Computed values

Task: estimate the HSE (33% exact exchange) result for cubic-phase GaN containing 10^15 magnesium atoms/cm³ and 10^19 indium atoms/cm³, grown in 10^0 bar of hydrogen at 860 °C (anion share 1) and subsequently heat-treated at 850 °C (remark: hydrogen from H2 or its compound with the anion, whichever gives it the lower chemical potential).
Answer: acceptor energy level 0.351 eV

Task: estimate the HSE (33% exact exchange) result for CuGaSe2, doped with 10^15 cm⁻³ Be, grown at 350 °C with anion share 1 and copper share 0.5.
Answer: acceptor energy level 0.0408 eV

Q: What does HSE06 with charged-cell correction give for WS2, doped with 10^19.5 cm⁻³ Nb, grown at 1100 °C with anion share 0.5?
A: The acceptor energy level is 0.177 eV.

Task: estimate the VASP (PBEsol with hybrid band edges) result for GaN incorporating 32% AlN and 10^15.5 zinc atoms per cm³, grown at 800 °C with anion share 0.9 under a hydrogen pressure of 10^−6 bar and subsequently heat-treated at 800 °C (remark: hydrogen from H2 or its compound with the anion, whichever gives it the lower chemical potential).
Answer: acceptor energy level 1.02 eV